Simulation summary

| compound | system | theory | remark | minimum bond distance r_min(Ta–Cl) [Å] | maximum bond distance r_max(Ta–Cl) [Å] | smallest r(Ta–O) to a substrate atom [Å] | d_max(Ta–O) to the surface [Å] | perpendicular height above the outermost heavy atom of the adsorbate-free substrate [Å] |
|---|---|---|---|---|---|---|---|---|
| bare monoclinic HfO2(001) | Ta atom (in Cl4Ta; bonded to 4 Cl, and to 2 O of the surface) of reacted TaCl5 (split into Cl4Ta (on Hf and O) and Cl (on Hf)), coverage 0.95 per nm² | r2SCAN+rVV10 | the surface is metastable, as it has a lower form; other products may be lower | 2.31 | 2.48 | 1.92 | 2.03 | 1.7 |